Hf3V2In3 in Immm; HSE03; near-Fermi-level density of states (DOS, window half-width ≈ 0.2 eV) 0.700 states/eV per atom
Ti6PdSe2 in #189, on the lattice of Zr6PdSe2; LDA; near-Fermi-level density of states (DOS, window half-width ≈ 0.2 eV) 0.969 states/eV per atom
CaCuOS in #186; TM; near-Fermi-level density of states (DOS, window half-width ≈ 0.2 eV) 0.767 states/eV per atom
PdRu8 in #139; WC; near-Fermi-level density of states (DOS, window half-width ≈ 0.2 eV) 1.074 states/eV per atom